PBEsol, quasi-harmonic to first order predicts that Tb₂PbC in #194 has a mean linear thermal expansivity at 300 K calculated with the PBEsol functional of 9.1 ppm/K, a linear thermal expansivity α averaged from 300 K to 1000 K using the PBEsol functional of 9.5 ppm/K, a thermodynamic Gruneisen parameter γth from PBEsol at T = 300 K of 1.24 and a PBEsol temperature derivative of pressure at constant volume at 300 K of 2.11 MPa/K.